{"formula": "monoclinic hafnium dioxide", "case": "niobium on the hafnium site neighboring silicon on the hafnium site, defect charge 0, C1 point symmetry", "xc": "DFT-r2SCAN", "mean Si–O distance (defect Si to 3 O neighbours) [angstrom]": 1.665, "total spin magnetic moment [Bohr magnetons]": 1}